DFT results

When LuScTi$_2$O$_7$ [C2] is calculated with HSE06 hybrid DFT, the calculated largest eigenvalue gap in the neighborhood of the Fermi level is 5.474 eV and the calculated energy separation between the highest filled and lowest empty states is 5.474 eV.

We ran DFT (PBEsol) on AlBN$_2$ [R3m] and found that its calculated E$_{gap}$ is 3.0 eV.

We ran r2SCAN meta-GGA on the (010) surface of AgInBi [Imm2] (8.4 Å film) and found that its E$_{vac}$ − E$_F$ is 4.1 eV.

We ran PET-MAD-S 1.6 (machine-learned potential) on ordered GaSb$_{0.25}$As$_{0.75}$ [P-43m] and found that its bulk modulus K is 59 GPa.

We ran DFT (PBE) on MgZn2Cd3O6 [P3m1] and found that its formation energy referenced to the P3m1 phases of MgZn$_5$O$_6$ and MgCd$_5$O$_6$ is 31.69 meV/atom.

When Y$_3$Sc$_3$FeSbP [Pm] is calculated with r2SCAN meta-GGA, the electronic DOS in a window of about ±0.4 eV centered on the Fermi energy is 0.901 states/eV per atom and the formation energy referenced to the Amm2 phases of Y$_3$Sc$_3$FeSb$_2$ and Y$_3$Sc$_3$FeP$_2$ is 8.877 meV/atom.

When the (11-20) facet of Co$_2$GaAl$_2$ [P3m1] (film thickness 4.0 Å) is calculated with DFT (PBE), the electronic DOS in a window of about ±0.2 eV centered on the Fermi energy is 1.077 states/eV per atom.

When LiLa3Ag4 [Im-3m] is calculated with DFT (PBEsol), the formation energy per atom is -0.2 eV atom⁻¹.